In3BP3As [R3m] was studied in SevenNet-0 (machine-learned potential), where its bulk modulus B0 equals 57 GPa.
LaPtAu2 [I4/mmm] was studied in PBEsol, where its elastic stiffness c44 equals 28.51 GPa.
Ca4Cu3AuGa2 [Cm] was studied in MS0, where its atomic volume equals 21.3 Å³/atom.
CuPdAg4 [Pmmm] was studied in vdW-DF3-opt1, where its calculated VBM–CBM gap equals 0.00 eV.
Within r²SCAN+SOC, Sr2PdGe [Amm2] is found to have a formation enthalpy of -0.67 eV/atom.
ScGa2AlN4 [Pmm2] (+3% uniaxial strain along [100], other dimensions held) was studied in HSE06, where its calculated VBM–CBM gap equals 3.57 eV.
Within rVV10, Sn2STe [R-3m] (at 2 GPa) is found to have a calculated VBM–CBM gap of 0.00 eV.
ordered W0.5Mo0.5Ru [Pmmm] was studied in revTPSS, where its DOS within ~0.2 eV of EF equals 1.029 states/eV per atom and its mean carrier speed at the Fermi energy equals 4.900 10⁵ m/s.
Within PBEsol, Sc2PdCuAl4 [Amm2] (remark: without LO-TO splitting) is found to have a top zone-centre optical mode of 381 cm⁻¹.
ordered BiSbS1.5Te1.5 [R-3m] was studied in r²SCAN+D3(BJ), where its lattice parameter a equals 4.147 Å, its cell length c equals 58.86 Å, its ρ equals 6.482 g/cm^3 and its avg. NN distance rNN equals 2.900 Å.
CaLiScIn [F-43m] was studied in PBEsol, where its bulk modulus B0 equals 43 GPa.
rock-salt calcium selenide was studied in PET-OMAD-S (machine-learned potential), where its ν_VRH equals 0.224, its polycrystalline longitudinal sound velocity equals 4.819 km/s, its polycrystalline transverse sound velocity equals 2.874 km/s and its θD from elastic constants equals 322.8 K.
Within HSE06, palladium monogermanide [P2_13] is found to have a lowest zone-centre optic mode frequency (negative when imaginary) of 58.16 cm⁻¹.
Within PBEsol, Sc2MnIr2Sn [P-3m1] is found to have a lowest zone-centre optic mode frequency (negative when imaginary) of 87.46 cm⁻¹.
Within TPSSh, platinum(II) sulfide [P4_2/m] (ε_[110] = -1.5%, uniaxial) is found to have a calculated VBM–CBM gap of 0.92 eV. Measurements on unstrained PtS (P42/mmc) find an optical gap of 0.8 eV (300 K, direct).
Pd7Zn [Fm-3m] was studied in PBEsol, where its DOS within ~0.2 eV of EF equals 1.505 states/eV per atom, its Hill shear modulus equals 59.91 GPa, its aggregate Young's modulus Y (VRH) equals 163.1 GPa, its elastic stiffness c11 equals 244.6 GPa, its elastic stiffness c12 equals 170.4 GPa and its elastic stiffness c44 equals 82.58 GPa.
Ti3WAl4 [C2] was studied in LDA, where its DOS within ~0.2 eV of EF equals 0.848 states/eV per atom.
germanium disulfide [I-42d] (+2.4% (110) biaxial strain, out-of-plane dimension fixed) was studied in r2SCAN, where its ΔE vs. the undeformed cell equals 5.316 meV/atom and its mean biaxial stress (tension positive) equals 1.393 GPa.
ordered Mg0.25Hg0.5Zn0.25Se [R3m] (ε_[0001] = +1.6%, uniaxial) was studied in HSE06, where its calculated Eg (direct) equals 0.894 eV.
TiSi3C4 [P3m1] was studied in mBEEF, where its formation enthalpy equals -0.25 eV/atom.
Within PBEsol, Pb3SeTe2 [P-3m1] is found to have an atomic volume of 31.7 Å³/atom.
MgCd3Hg2S6 [P3m1] (+1.6% uniaxial deformation along [11-20], cell otherwise fixed) was studied in SevenNet-l3i5+D3(BJ) (machine-learned potential), where its ΔE vs. the undeformed cell equals 1.497 meV/atom and its uniaxial normal stress (compression negative) equals 1.187 GPa.
ordered Hf0.5Ti0.5Se2 [P2/m] was studied in rVV10, where its DOS within ~0.2 eV of EF equals 0.216 states/eV per atom.
Within PET-OMat-S (machine-learned potential), MgScNi [I4mm] is found to have an atomic volume of 17.9 Å³/atom.
LiBaAs [P-6m2] was studied in PET-OMAD-S (machine-learned potential), where its elastic stiffness c44 equals 15.98 GPa, its ν_VRH equals 0.255, its polycrystalline longitudinal sound velocity equals 3.677 km/s, its polycrystalline transverse sound velocity equals 2.108 km/s and its θD from elastic constants equals 234.4 K.
Rb5NaO2Te [P4/mmm] was studied in HSE06, where its formation enthalpy equals -0.98 eV/atom.
Within PBEsol, Hf2Ru [I4/mmm] is found to have an atomic volume of 18.0 Å³/atom.
Within r2SCAN, RaSrSTe [R3m] (lattice parameters set to BaSrSTe values) is found to have a lowest zone-centre optic mode frequency (negative when imaginary) of 73.65 cm⁻¹, a ⟨ε∞⟩ of 5.007, a n_avg (long-wavelength limit, mean over directions) of 2.238 and an optical birefringence (extraordinary minus ordinary) of -0.001.
GaBP2 [R3m] (ε_[1-100] = -1.5%, uniaxial) was studied in HSE06+D3(BJ), where its calculated Eg (direct) equals 2.078 eV.
Hg4Zn2S3Se3 [P3m1] was studied in r²SCAN+SOC, where its calculated VBM–CBM gap equals 0.00 eV.
BaSbO2Cl [Cmcm] was studied in HSE06, where its calculated VBM–CBM gap equals 3.98 eV.
Within HISS, BaPbWO6 [P312] (at 6 GPa) is found to have a calculated Eg (direct) of 3.399 eV.